Computed values

[DFT (r2SCAN)] interstitial H near the interfaces of SiO2 on 4H-SiC(0001) and (000-1), 1.2 Å into the amorphous SiO2 from interface 1, the Si face, (0001), of 4H-SiC against SiO2, bonded to 1 C at charge +2, bonded to 1 Si at charge -1 (remark: one site in one model; the same calculation in HSE06 missed its lab check): trap energy ET − EV for the +1/0 transition, with EV of 4H-SiC = 1.19 eV